First-principles data

MgEuBaSb2 (Cmc21, No. 36) by r²SCAN+rVV10 → average volume of barium atoms by Bader partitioning 31.4 Å³, average volume of europium atoms by Bader partitioning 22.3 Å³, average volume of magnesium atoms by Bader partitioning 8.1 Å³, average volume of antimony atoms by Bader partitioning 54.2 Å³
SrLaMg4Pt2 (Amm2) by DFT-r2SCAN → N(E_F) 0.58 per eV per atom
Ti5Ga4 (P63/mcm) by DFT-r2SCAN → absorption cross section per unit volume of a small sphere in water from 400 to 700 nm 16 μm²/μm³, absorption cross section per unit volume of a small sphere in water from 700 to 1350 nm 5.3 μm²/μm³
Sn4CuIr3Ba2 (P-4m2, No. 115) by DFT-r2SCAN → calculated energy band gap 0.00 eV
C15H11NO2S6 (P-1, No. 2) by r²SCAN+rVV10 → m_h* at 26° from [110] 4.0 mₑ, m_h* at 17° from [10−1] 6.8 mₑ, effective mass of holes at 20° to the ac-plane normal 13 mₑ
Zn8CuHf3 (R3m, No. 160) by DFT-r2SCAN → E_f -0.17 eV per atom
C8H6Br4 (P-1) by r²SCAN+rVV10 → average volume of carbon atoms by Bader partitioning 9.8 Å³, average volume of hydrogen atoms by Bader partitioning 6.0 Å³, average volume of bromine atoms by Bader partitioning 35.0 Å³
YIrGe (Pnma) by DFT-r2SCAN → optical reflectivity R at 450 nm 41 %, optical reflectivity R at 550 nm 43 %, optical reflectivity R at 633 nm 41 %, optical reflectivity R at 650 nm 42 %
RuAgO3 (R-3, No. 148) by DFT-r2SCAN → highest spin moment in any atom-centred sphere 1.34 μ_B
WAc3O7 (Cmcm, No. 63) by r²SCAN+U shifted to the HSE06 gap → index of refraction for a-polarized light (589 nm) 2.21, refractive index along the b axis at 589 nm 2.23, index of refraction for c-polarized light (589 nm) 2.19
LaCmCl6 (P-6, No. 174) by r²SCAN+rVV10 → nearest-neighbour distance d(Cm–Cl) 2.89 Å, minimum lanthanum–chlorine bond distance d_min 2.93 Å
NiLaGeN (P4/nmm, No. 129) by DFT-r2SCAN → V/N 16.0 A^3/atom